Computed values

ωB97M-V//ωB97X-D3(BJ) run on gas-phase dissociation BCl2(NHtBu) → BCl2 + NHtBu (remark: not checked against measurements) finished: ΔE_diss(0 K) = 5.65 eV
r²SCAN-D4//ωB97X-D3(BJ) run on gas-phase dissociation dmap → CH2NMe2 + MeCHO, parent molecule: 1-dimethylamino-2-propoxyl radical (remark: not checked against measurements) finished: ΔE_diss(0 K) = 0.18 eV
r²SCAN-D4//ωB97X-D3(BJ) run on the gas-phase dissociation Sn(SiMe3)Cl3 → SnCl3 + SiMe3 (remark: not checked against measurements) finished: ΔE_diss(0 K) = 2.89 eV
ωB97M-V//ωB97X-D3(BJ) run on the gas-phase dissociation GaH3(NCMe) → GaH2(NCMe) + H, NCMe: acetonitrile (remark: not checked against measurements) finished: ΔE_diss(0 K) = 3.50 eV
B2GP-PLYP-D3(BJ)//ωB97X-D3(BJ) run on the gas-phase dissociation SnCl2(NMe2)2 → SnCl(NMe2)2 + Cl (remark: not checked against measurements) finished: ΔE_diss(0 K) = 3.61 eV
CCSD(T)//ωB97X-D3(BJ) run on Cl atom loss from gaseous TaClBr3 to form TaBr3 (remark: not checked against measurements; a ground state's spin is unsure) finished: ΔE_diss(0 K) = 4.43 eV
ωB97M-V//ωB97X-D3(BJ) run on O atom loss from gaseous NbO(OH)2 to form Nb(OH)2 (remark: not checked against measurements) finished: ΔE_diss(0 K) = 7.20 eV
ωB97M-V//ωB97X-D3(BJ) run on the gas-phase dissociation Zr(MeCp)Me → Zr(MeCp) + CH3 (remark: not checked against measurements; a ground state's spin is unsure) finished: ΔE_diss(0 K) = 3.15 eV